Simulation summary

[r²SCAN] TaNi3/diamond (111) Schottky contact: interfacial energy σ = 3.48 J/m²
[r²SCAN] TiN/CdZnTe2 (001) Schottky contact: interfacial energy σ = 1.30 J/m²
[r²SCAN] TiAl3/β-Ga2O3 (-201) Schottky contact: interfacial energy σ = -2.59 J/m²
[r²SCAN] Ti5Si3 on Si(111), with segregated Au: interfacial energy σ = 0.82 J/m²